When tetragonal intermetallic Cu₅In₄ (I4/mmm) is calculated with PET-MAD-S 1.6 (machine-learned potential), the ΔE_f is 0.1 eV atom⁻¹. We ran PET-OMat-S (machine-learned potential) on YRhC (P42/mmc) (on the lattice of YCoC) and found that its Hill-averaged shear modulus G_H is 54.77 GPa, its isotropic Young's modulus in the Voigt–Reuss–Hill (VRH) scheme is 150.9 GPa, its C11 is 571.0 GPa, its C12 is 127.1 GPa, its C13 is 131.3 GPa and its C33 is 186.6 GPa. We ran optB86b-vdW on Sr2PtCd (R3m) (remark: doubtful: it includes the strain energy of another functional's geometry) and found that its ΔE_f is -0.5 eV atom⁻¹. We ran hybrid DFT (HSE06) on orthorhombic intermetallic Pt₅Al₇ (Amm2) and found that its ΔE_f is -0.9 eV atom⁻¹. When SrGeH6 (Fm-3m) is calculated with SCAN, the electron band mass is 0.38 m_e. We ran SevenNet-0 (machine-learned potential) on tetragonal intermetallic Mo₄Ru₃Co (I4/mmm) and found that its volume is 14 A^3/atom. We ran r²SCAN+rVV10 on monoclinic GeTe₃ (P2₁/m) and found that its average distance from the Te site to the atoms in its nearest-neighbour shell is 2.972 Å. We ran HSE06+D3(BJ) on C4H11NO2 (P21/c) (at 3 GPa) and found that its calculated band gap is 7.2 eV. We ran hybrid DFT (HSE06) on 8H-ZnS (P63mc) (started as P63mc) and found that its ΔE_f is -0.9 eV atom⁻¹. Experimentally, ZnS (sphalerite, F-43m) has a formation enthalpy of -206 kJ/mol (298 K). When tetragonal Ba₃Mn₂S₆ (barium manganese sulfide) (I4/mmm) (magnetic moments reversed on every other (100) plane) is calculated with DFT (r2SCAN), the magnetic moment is 0.0 μB per atom. When orthorhombic Ag₂MgGeS₂Se₂ (Fmm2) is calculated with hybrid DFT (HSE06), the ΔE_f is -0.6 eV atom⁻¹. When hexagonal Ti₄SnC₂Se (P6̄m2) (at 5 gigapascals) is calculated with DFT (r2SCAN), the volume is 14 A^3/atom.